DFT results

* Mn2CoSn (space group Imm2, no. 44): r²SCAN+DMFT at 600 K with a fixed double counting daylight transmittance of a metal's 10 nm film by DMFT 26 %, paramagnet's gap in DMFT's optics 0.0 eV, weight of the conductivity under 0.5 eV by DMFT, as a share of the bands' 64 %, absorption coefficient at 5000 nm by DMFT 21.5 per μm, reflectance at 5000 nm by DMFT 79 %, solar absorptance of a flat surface by DMFT 42 %
* FeCoP2 (space group P21/m, no. 11): r²SCAN+DMFT at 600 K with no U on the anions and a fixed double counting daylight transmittance of a metal's 10 nm film by DMFT 28 %, paramagnet's gap in DMFT's optics 0.0 eV, weight of the conductivity under 0.5 eV by DMFT, as a share of the bands' 92 %, absorption coefficient at 5000 nm by DMFT 25.0 per μm, reflectance at 5000 nm by DMFT 87 %, solar absorptance of a flat surface by DMFT 52 %
* Li2Ba3Fe4As6 (space group C2/m, no. 12): r²SCAN+DMFT at 600 K with no U on the anions and a fixed double counting (remark: as a metal, which may be false) daylight transmittance of a metal's 10 nm film by DMFT 45 %, paramagnet's gap in DMFT's optics 0.0 eV, weight of the conductivity under 0.5 eV by DMFT, as a share of the bands' 65 %, absorption coefficient at 5000 nm by DMFT 13.4 per μm, reflectance at 5000 nm by DMFT 69 %, solar absorptance of a flat surface by DMFT 60 %
* LiMgMn2GeAs (space group P4mm): r²SCAN+DMFT at 600 K with no U on the anions and a fixed double counting daylight transmittance of a metal's 10 nm film by DMFT 36 %, paramagnet's gap in DMFT's optics 0.0 eV, weight of the conductivity under 0.5 eV by DMFT, as a share of the bands' 76 %, absorption coefficient at 5000 nm by DMFT 15.0 per μm, reflectance at 5000 nm by DMFT 70 %, solar absorptance of a flat surface by DMFT 54 %
* MnFeB3 (space group Cmcm): r²SCAN+DMFT at 600 K with a fixed double counting daylight transmittance of a metal's 10 nm film by DMFT 27 %, paramagnet's gap in DMFT's optics 0.0 eV, weight of the conductivity under 0.5 eV by DMFT, as a share of the bands' 70 %, absorption coefficient at 5000 nm by DMFT 26.4 per μm, reflectance at 5000 nm by DMFT 83 %, solar absorptance of a flat surface by DMFT 45 %
* CuFe4AlS8 (space group P-4): r²SCAN+DMFT at 600 K with no U on the anions and a fixed double counting daylight transmittance of a metal's 10 nm film by DMFT 51 %, paramagnet's gap in DMFT's optics 0.0 eV, weight of the conductivity under 0.5 eV by DMFT, as a share of the bands' 89 %, absorption coefficient at 5000 nm by DMFT 20.9 per μm, reflectance at 5000 nm by DMFT 79 %, solar absorptance of a flat surface by DMFT 55 %
* Mn4Fe8GeSi3 (space group R-3m, no. 166): r²SCAN+DMFT at 600 K with a fixed double counting daylight transmittance of a metal's 10 nm film by DMFT 16 %, paramagnet's gap in DMFT's optics 0.0 eV, weight of the conductivity under 0.5 eV by DMFT, as a share of the bands' 38 %, absorption coefficient at 5000 nm by DMFT 17.6 per μm, reflectance at 5000 nm by DMFT 76 %, solar absorptance of a flat surface by DMFT 39 %
* Mn3Fe (space group Pmmm, no. 47): r²SCAN+DMFT at 600 K with a fixed double counting daylight transmittance of a metal's 10 nm film by DMFT 18 %, paramagnet's gap in DMFT's optics 0.0 eV, weight of the conductivity under 0.5 eV by DMFT, as a share of the bands' 51 %, absorption coefficient at 5000 nm by DMFT 31.6 per μm, reflectance at 5000 nm by DMFT 85 %, solar absorptance of a flat surface by DMFT 31 %
* MnCo3Al2 (space group P4/mmm, no. 123): r²SCAN+DMFT at 600 K with a fixed double counting daylight transmittance of a metal's 10 nm film by DMFT 24 %, paramagnet's gap in DMFT's optics 0.0 eV, weight of the conductivity under 0.5 eV by DMFT, as a share of the bands' 67 %, absorption coefficient at 5000 nm by DMFT 22.0 per μm, reflectance at 5000 nm by DMFT 80 %, solar absorptance of a flat surface by DMFT 42 %
* MnFe2Ge2 (space group Pmma): r²SCAN+DMFT at 600 K with a fixed double counting daylight transmittance of a metal's 10 nm film by DMFT 26 %, paramagnet's gap in DMFT's optics 0.0 eV, weight of the conductivity under 0.5 eV by DMFT, as a share of the bands' 68 %, absorption coefficient at 5000 nm by DMFT 27.4 per μm, reflectance at 5000 nm by DMFT 83 %, solar absorptance of a flat surface by DMFT 46 %